Calculated properties

GaSiAsSe [R3m, No. 160] was studied in r2SCAN, where its magnetic moment equals 0.00 Bohr magnetons per atom.
TiReGe [P-62m, No. 189] was studied in r2SCAN, where its cell volume per atom equals 15.0 Å3/atom.
Hf2CS2 [R-3m] was studied in HSE06+D3, where its magnetic moment equals 0.00 Bohr magnetons per atom.
TiV2B6 [Cmmm, No. 65] was studied in r2SCAN, where its electrical resistivity due to phonon scattering at 300 K in the direction of highest conductivity, calculated with r²SCAN equals 10.00 μΩ-cm, its resistivity anisotropy ρ_max/ρ_min (r2SCAN) equals 1.20, its r2SCAN electron-phonon resistivity at 77 K in the Ziman approximation equals 0.45 μΩ-cm, its phonon-limited temperature coefficient of resistivity α (r2SCAN, 300 K) equals 0.495 % per K, its τ_Drude (300 K, r2SCAN) equals 15.2 fs and its intraband plasma energy at the r2SCAN level equals 5.36 eV.
the Y3Ga4Se(0001) surface [R-3m, No. 166] was studied in r2SCAN, where its workfunction equals 4.33 eV.
Pt5AlI2 [I4/mmm, No. 139] was studied in r2SCAN+D4, where its magnetic moment equals 0.00 Bohr magnetons per atom.
Within HSE06, α-cristobalite SiO2 is found to have a ΔHf of -2.93 eV per atom. When it is measured, the formation enthalpy is -909.5 kJ/mol (α-cristobalite, 298 K).
GeSbTe3 [R-3, No. 148] (carriers: both) was studied in HSE06 with spin-orbit coupling where it matters, averaged at 300 K, over all directions, where its average effective mass of holes with the HSE06 hybrid functional equals 0.58 m₀.